{"compound": "tetragonal V₃As₂", "space_group": "P4/m", "method": "r2SCAN+SOC", "magnetic anisotropy constant [MJ/m³]": -0.020, "magnetic anisotropy energy [meV per magnetic atom]": -0.0032}
{"compound": "rhombohedral Y₂MnAl₃", "space_group": "R3̄m", "method": "r2SCAN+SOC", "orbital moments (spins along c, Y) [μB]": -0.002, "orbital moments (spins along c, Mn) [μB]": 0.003, "orbital moments (spins along a, Y) [μB]": 0.000, "orbital moments (spins along a, Mn) [μB]": 0.009}
{"compound": "paracostibite (cobalt antimony sulfide)", "method": "r2SCAN+SOC", "remark": "The undoped crystal's own electrons and holes change the coefficient by 10 μV/K or more up to 10¹⁹ per cm³ at 600 K and up to 10²⁰ at 900 K, and the second set's often at heavier doping and lower temperature too. Those values, of which some even have their sign reversed, hang on the gap, and on giving electrons and holes the same relaxation time. r2SCAN usually makes a gap too narrow", "undoped Seebeck coefficient (c, 900 K) [μV/K]": 39}
{"compound": "trigonal MgInAlF₆", "space_group": "P312", "method": "r²SCAN", "rms displacement at 298 K (Mg, c) [Å]": 0.135, "rms displacement at 298 K (Mg, perpendicular to c) [Å]": 0.099, "rms displacement at 298 K (In, c) [Å]": 0.186, "rms displacement at 298 K (In, perpendicular to c) [Å]": 0.175, "rms displacement at 298 K (Al, c) [Å]": 0.124, "rms displacement at 298 K (Al, perpendicular to c) [Å]": 0.096}
{"compound": "orthorhombic AuGeS", "space_group": "Pca2₁", "method": "r²SCAN", "field gradient Vzz (Au) [×10²¹ V/m²]": 8.87, "field gradient's asymmetry (Au)": 0.96, "quadrupole coupling size (Au) [MHz]": 117, "highest NQR line (Au) [MHz]": 67.1}
{"compound": "rhombohedral Bi₂Ge₃Te₆", "space_group": "R3̄m", "system": "n-type conduction", "method": "HSE06+SOC", "Seebeck coefficient at 600 K (doping 1e+18 per cm³) [μV/K]": 126, "Seebeck coefficient at 600 K (doping 1e+19 per cm³) [μV/K]": -87}
{"compound": "triclinic Hf₇TiO₁₆", "space_group": "P1", "system": "F-on-O substitution, Wyckoff site 1a, (x, y, z) = (0.35, 0.71, 0.39), atomic chemical potentials minimizing the defect formation energy", "method": "r2SCAN with HSE06 band edges", "remark": "further charges may be stable", "formation energy with Fermi level at valence band top (charge 0) [eV]": 0.58}
{"compound": "trigonal NaLiOsBr₆", "space_group": "P3̄1c", "method": "r2SCAN+rVV10", "field gradient's asymmetry (Li)": 0.29}
{"compound": "hexagonal zirconium thallium carbide (Zr₂TlC)", "space_group": "P6₃/mmc", "method": "HSE06+SOC", "undoped Seebeck coefficient (300 K) [μV/K]": 7}
{"compound": "monoclinic Ba₄Zn₂Al₃", "space_group": "C2/m", "method": "r²SCAN", "field gradient's asymmetry (Zn)": 0.32}
{"compound": "cubic CaCu₃Sn₄O₁₂", "space_group": "Im3̄", "system": "at a temperature of 300 K", "method": "r²SCAN", "frequency below which heat is carried in 100 nm grains (50%) [cm-1]": 81, "frequency below which heat is carried in 100 nm grains (90%) [cm-1]": 283}
{"compound": "monoclinic rubidium tantalate", "system": "Mo-on-Ta substitution, Wyckoff position 4i (0.26, 0, 0.7), at the chemical potential limit that most favours the defect", "method": "r2SCAN with HSE06 band edges", "formation energy with Fermi level in mid gap [eV]": 0.09}
{"compound": "monoclinic K₃VO₃S", "space_group": "P2₁/m", "system": "O vacancy, defect at 4f (0.05, 0.52, 0.24), synthesis conditions under which it forms most readily", "method": "r2SCAN with HSE06 band edges", "formation energy with Fermi level at valence band top (charge +2) [eV]": -0.86}
{"compound": "tetragonal V₂CuGa", "space_group": "P4/mmm", "method": "r2SCAN+SOC", "magnetic anisotropy energy [meV per magnetic atom]": 0.018}
{"compound": "FeNi3Zn2", "space_group": "P4/mmm", "method": "r²SCAN", "universal anisotropy index": 2.8}
{"compound": "hexagonal Y₃Pt₂ZnIn₃", "space_group": "P6̄2m", "method": "r²SCAN", "field gradient Vzz (Pt) [×10²¹ V/m²]": 35.7, "field gradient's asymmetry (Pt)": 0.00}
{"compound": "tetragonal Ti₂TaO₆", "space_group": "P4₂nm", "method": "r2SCAN+U shifted to the HSE06 gap", "refractive index at 589 nm (across c)": 2.72, "refractive index at 589 nm (along c)": 2.68}
{"compound": "monoclinic Sr₆PdP₂N", "space_group": "P2₁/c", "method": "r2SCAN+rVV10", "theoretical least direct gap [eV]": 0.47}
{"compound": "monoclinic CaIrInGa", "space_group": "C2/m", "system": "Ir-193 Moessbauer spectrometry", "method": "r²SCAN", "quadrupole splitting (Ir) [mm/s]": -1.55, "field gradient Vzz (Ir) [×10²¹ V/m²]": -9.20, "field gradient's asymmetry (Ir)": 0.76}
{"compound": "tetragonal Sr₄CaTe₅", "space_group": "I4/mmm", "method": "HSE06+SOC", "undoped Seebeck coefficient (900 K) [μV/K]": -354}
{"compound": "CaGaGe", "space_group": "P63/mmc", "method": "r2SCAN+SOC", "remark": "The undoped crystal's own electrons and holes change the coefficient by 10 μV/K or more up to 10²¹ per cm³ at 300 K, up to 10²¹ at 600 K and up to 10²¹ at 900 K, and the second set's often at heavier doping and lower temperature too. Those values, of which some even have their sign reversed, hang on the overlap, and on giving electrons and holes the same relaxation time. r2SCAN can close a real gap. HSE06 gives these bands no gap", "undoped Seebeck coefficient (300 K) [μV/K]": -18}
{"compound": "monoclinic NaIrF₆", "space_group": "C2/m", "system": "Ir-193 Moessbauer spectrometry", "method": "r²SCAN", "quadrupole splitting (Ir) [mm/s]": 7.17, "field gradient Vzz (Ir) [×10²¹ V/m²]": 46.4, "field gradient's asymmetry (Ir)": 0.04}
{"compound": "rhombohedral Yb₆IrO₁₂", "space_group": "R3̄", "system": "Ir-193 Moessbauer spectrometry", "method": "r²SCAN", "quadrupole splitting (Ir) [mm/s]": 1.36, "field gradient Vzz (Ir) [×10²¹ V/m²]": 8.82, "field gradient's asymmetry (Ir)": 0.00}
{"compound": "trigonal CeCuPH", "space_group": "P3̄m1", "method": "r²SCAN", "mean Bader basin volume (Ce) [Å³]": 19.4, "mean Bader basin volume (Cu) [Å³]": 13.4, "mean Bader basin volume (P) [Å³]": 22.2, "mean Bader basin volume (H) [Å³]": 5.9}
{"compound": "rhombohedral lanthanum aluminate", "system": "Al vacancy", "method": "PBE0", "remark": "the host may rearrange around v_Al(+1)", "transition level above valence band (+1/0) [eV]": 1.09}
{"compound": "tetragonal Co₃MnN₄", "space_group": "I4̄2m", "method": "r2SCAN+SOC", "magnetic anisotropy constant [MJ/m³]": -1.28, "magnetic anisotropy energy [meV per magnetic atom]": -0.16}
{"compound": "Rb6AuH2Cl3", "space_group": "C2/m", "system": "197Au Mössbauer spectrum", "method": "r2SCAN+rVV10", "quadrupole splitting (Au) [mm/s]": 0.24, "field gradient Vzz (Au) [×10²¹ V/m²]": 2.28, "field gradient's asymmetry (Au)": 0.06}
{"compound": "cubic BaOsO₃", "system": "Os-189 Moessbauer spectrometry", "method": "r²SCAN", "quadrupole coupling (Os) [mm/s]": -1.45}
{"compound": "Sr2MnCrO6", "space_group": "P4/mmm", "method": "r²SCAN", "spin wave stiffness [meV Å²]": 1250, "exchange stiffness [pJ/m]": 4.5}
{"compound": "tetragonal Mg₂Rh₅BeB₂", "space_group": "P4/mbm", "method": "r2SCAN+SOC", "remark": "The undoped crystal's own electrons and holes change the coefficient by 10 μV/K or more up to 10²¹ per cm³ at 300 K, up to 10²¹ at 600 K and up to 10²¹ at 900 K, and the second set's often at heavier doping and lower temperature too. Those values hang on the overlap, and on giving electrons and holes the same relaxation time. r2SCAN can close a real gap", "undoped Seebeck coefficient (900 K) [μV/K]": 8}
{"compound": "monoclinic B₃AsO₆", "space_group": "C2", "method": "r²SCAN", "electron polaron mass [m_e]": 5.0}
{"compound": "Ca5Al2N4", "space_group": "Cmce", "method": "r²SCAN", "states at the Fermi level per eV per atom of its element (Ca 3d)": 0.074, "states at the Fermi level per eV per atom of its element (Al 3p)": 0.12, "states at the Fermi level per eV per atom of its element (N 2p)": 0.068}